[r2SCAN] amorphous-phase InGaZnO4, O atom (bonded to 3 In and 1 Ga; 3.57 Å from the defect) at an O vacancy holding one H (charge +1; as H on metal; the missing O was bonded to 1 In, 1 Ga and 1 Zn; nearest metals Ga at 2.0 Å, In at 2.3 Å, Zn at 2.5 Å, Ga at 2.8 Å and Ga at 3.2 Å) (remark: such values missed their lab check; a learned potential made the glass): ¹⁷O NMR quadrupolar coupling parameter C_Q = 2.20 MHz, quadrupole asymmetry parameter η = 0.38